Boltzmann equation in r²SCAN+U run on calcium neptunate (CaNpO₄) (Cmmm), temperature: 300 finished: ratio of the largest to the smallest principal lattice thermal conductivity at 300 K in r2SCAN with a Hubbard U correction = 2.6, mean phonon Γ/ω (r2SCAN+U, 300 K) = 2.7 %, coherence fraction κC/κL at 300 K (r2SCAN+U, BTE) = 3.00 %
Boltzmann equation in r²SCAN+U run on AlMoO4 (Cmmm) (remark: without scattering by spins) finished: ratio of the largest to the smallest principal lattice thermal conductivity at 300 K in r2SCAN with a Hubbard U correction = 1.3, lowest directional κL at 300 K (r²SCAN+U) = 18.24 W/m-K, average lattice thermal conductivity at 300 K from the Boltzmann transport equation with r2SCAN+U = 21.81 W/m-K